Simulation summary

crystal; system; functional; remark; result
H loss from SiH3N(C(CH3)(NCH(CH3)2))(CH(CH3)2)* to give SiH2N(C(CH3)(NCH(CH3)2))(CH(CH3)2)* and H* on Ni-terminated δ-Ni2Si(100) (cell with b < a < c); -; harmonic transition-state theory on rev-vdW-DF2; "this method missed its lab check on barriers; it probably has a faster way to split"; "lg(k_rev/s⁻¹) at 300 °C, site-normalised, unit coverages 9.6; log10 of the reactive uptake coefficient per gas-surface collision at T = 300 °C 0.0"
ion-pair production in the gas phase (e + GeCl2I → GeClI⁺ + Cl⁻ + e); -; r2SCAN-D4//ωB97X-D3(BJ); not checked against measurements; 0 K thermochemical threshold energy 8.00 eV
polar orthorhombic (Pca21) HfO2; stress-free; DFT-PBEsol; not checked against measurements; tr(ε∞)/3 5.14
scission of surface-bound Rh(CH2CHCH)(CO)2 into surface-bound Rh(CO)2 and CH2CHCH on Rh(111) predosed with O to 9.9 atoms/nm²; slab area 1.01 × 10⁻¹⁴ cm² per cell; harmonic transition-state theory on RPBE//rev-vdW-DF2; "the layer rearranges into a higher form than its reference, and a lower one may exist; the search may have missed a lower arrangement of the layer"; "log10(kf/s⁻¹) at 200 °C 0.6; log10(kf/s⁻¹) at 300 °C 3.0; log10(kf/s⁻¹) at 400 °C 4.7; lg(k_rev/s⁻¹) at 300 °C, site-normalised, unit coverages 0.4"